First-principles data

Crystal & Space group & Case & Theory & Remark & Result \\
\hline
MnC₂N₂S₂ & P1̄, No. 2 & neutral missing S atom, 28-atom supercell, referenced to the pure elements & rev-vdW-DF2 & - & formation energy 1.45 eV \\
RbSb & P2$_1$2$_1$2$_1$ & Bi atom occupying a Sb lattice site (7-fold site), 1-in-16 replacement & HSE06 & - & lattice constant a 7.269 Å; lattice constant b 7.478 Å; lattice constant c 12.96 Å; mean distance from the doped site to its 2 nearest neighbours 2.946 Å; change in volume per atom 0.497 % \\
Fe$_2$PdNi & I4/mmm & (100) face, slab thickness = 7.2 Å & HSE06 & doubtful: the cells may be in different spin or electronic states, so their differences needn't come from the stated change & work function 4.33 eV \\
Ir$_2$Rh$_3$Pt$_2$ & P$\bar{1}$ & - & HSE06 & - & calculated band gap 0.00 eV \\
In$_7$P$_5$Sb$_2$ & P1 & - & HSE06 & - & calculated widest gap near the Fermi level 0.589 eV; calculated gap between filled and empty levels 0.589 eV \\
Y$_2$PtGa$_2$ & - & (010) thin film, roughly 8 angstroms thick, using the ordered phase's crystallographic axes, outermost gallium atoms replaced by germanium & HSE06 & - & calculated band gap 0.00 eV \\
WMo$_2$Si$_6$ & Fmmm & (001) face, slab thickness = 13.6 Å & r2SCAN & - & surface energy 2.29 J/m2 \\
SnGe8C & R3m & (11-20) surface, 5.9 Å film & HSE06 & - & density of states within about 0.2 eV of the Fermi level 0.176 states/eV per atom \\
ordered Mg$_2$Hf$_{0.25}$Zr$_{0.75}$Pb & I4/mmm & - & HSE06 & - & volume 21.9 Å³/atom \\
ordered Mg$_{0.25}$Cd$_{0.25}$Hg$_{0.5}$Se & P3m1 & neutral vacancy on the Mg sublattice, 32 atoms/cell & r2SCAN & doubtful: the moment doesn't fit the electron count, so bands are partly filled on this k-mesh & net spin moment of the cell 0.785 μB; largest spin moment on one atom 0.099 μB \\
Mg$_3$IrO$_6$ & R$\bar{3}$ & Pt atom occupying an Ir lattice site (site 2 of 2), 1-in-4 replacement & r2SCAN & not the ground state; doubtful: two programs disagree under PBEsol & net spin moment of the cell 7 μB; largest spin moment on one atom 1.327 μB \\
Mg$_2$Cd$_4$SeTe$_5$ & Pmm2 & neutral vacancy on the Mg sublattice (site 1 of 2), 24 atoms/cell & DD-r2SCANH & doubtful: the moment doesn't fit the electron count, so bands are partly filled on this k-mesh & calculated widest gap near the Fermi level 1.366 eV; calculated gap between filled and empty levels 0.000 eV; net spin moment of the cell 1.25 μB; largest spin moment on one atom 0.221 μB \\
Mg$_3$Pb$_3$P$_2$TeO$_{14}$ & P321 & Si atom occupying a P lattice site, 1-in-4 replacement & r2SCAN & - & net spin moment of the cell 1 μB; largest spin moment on one atom 0.122 μB \\
A15 Cr$_3$Ir & - & - & rev-vdW-DF2 & - & density of states within about 0.4 eV of the Fermi level 1.397 states/eV per atom \\
Ge$_3$C & Imm2 & - & r2SCAN & - & volume 17.0 Å³/atom \\
Zr$_2$TaFe & P4mm & - & PBEsol+DMFT & - & largest lasting moment of a d shell in the paramagnet 0.698 μB; largest instantaneous moment of a d shell 1.832 μB; mass enhancement of the quasiparticles 1.634 \\